First-principles data

| Formula | Symmetry | System | Functional | Remark | Smallest-magnitude principal value of the ⁶⁹Ga hyperfine tensor [MHz] | ⁶⁹Ga A-tensor eigenvalue of intermediate magnitude [MHz] | ⁶⁹Ga A-tensor eigenvalue of largest magnitude [MHz] |
|---|---|---|---|---|---|---|---|
| GaN | - | vacancy on the Ga sublattice adjacent to S replacing N (V_Ga–S_N), charge 0, spin 1, about C1 symmetry, nucleus: Ga with 4 N at 1.92 to 1.95 Å, 1.94 Å from the atom with the most spin | HSE06 | the isotropic part lacks core polarization | -44.8 | -48.6 | -50.5 |
| beta-Ga2O3 | C2/m | C on O's site next to C on O's site, charge +1, spin 1/2, on the O site with 3 Ga at a mean 1.91 Å and the O site with 3 Ga at a mean 1.91 Å, about Ci symmetry, nucleus: Ga with 3 O at 1.81 to 1.87 Å and 1 C at 1.97 Å, 1.97 Å from the atom with the most spin, mean of 2 alike | HSE06 | the isotropic part lacks core polarization | 650 | 651 | 759 |